Fe2GaCl8 [Cm] / hybrid DFT (HSE06) / max. abs. magnetic moment per Fe atom (within atomic spheres): 3.90 μB / max. abs. magnetic moment per Cl atom (within atomic spheres): 0.21 μB
rhombohedral Fr6SnCl8 [R-3] / r2SCAN+rVV10 / energy above the convex hull: 43 meV per atom / D_calc: 4.88 g cm⁻³ / ΔEf with SOC: -2.032 eV per atom
LiNbO3-type MgTiO3 / DFT (r2SCAN) / CBM effective mass: 2.70 mₑ
RbMnZnH6 [P-6m2] / DFT (r2SCAN) / energy offset ΔE to the next same-spin valence band: 1.70 eV
C8H8BrN3O2S [P-1] / r2SCAN+rVV10 / energy above the convex hull: 258 meV per atom / atomization energy per atom: 4.77 eV per atom / D_calc: 1.91 g cm⁻³
tetragonal MoMn3Pt12 [P4/mmm] / DFT (r2SCAN) / ρλ along the worst axis: 20.2 ×10⁻¹⁶ Ω m² / degree of spin polarization of the current: 14 %
tetragonal Ba2Pd4SnBi3 [P-4m2], 119Sn nuclear gamma resonance (NGR) spectrum / r2SCAN+rVV10 / isomer shift (IS) at the Sn site relative to CaSnO3 or SnO2: 2.11 mm/s / Sn quadrupole splitting: 1.20 mm/s / EFG Vzz (Sn): -14.5 ×10²¹ V/m² / asymmetry parameter of the electric field gradient at Sn: 0.00
monoclinic AgCrZrS4 [P2/m] / DFT (r2SCAN) / CBM effective mass: 0.61 mₑ